DFT results

Task: estimate the r2SCAN+rVV10 result for XeF2 adsorbed on bare α-Al2O3(0001) (coverage 0.73 per nm², intact) (remark: at best metastable, as a reacted form is lower in r2SCAN+rVV10).
Answer: shortest bond from adsorbate F to surface Al 1.79 Å and largest change in Xe-F bond length on adsorption 0.251 Å

Q: What does rev-vdW-DF2 give for CH$_3$F on the Al-terminated (001) surface of θ-phase CuAl$_2$?
A: The shortest bond from adsorbate F to surface Al is 2.31 Å, the longest C-H bond length within the adsorbate is 1.10 Å and the C-F bond length within the adsorbate is 1.43 Å.

Task: estimate the rev-vdW-DF2 result for adsorbed atomic F on Al-terminated RuAl(100) precovered with 4.7 × 10¹⁴ I atoms/cm² (1.07 nm² cell).
Answer: shortest bond from adsorbate F to surface Al 1.70 Å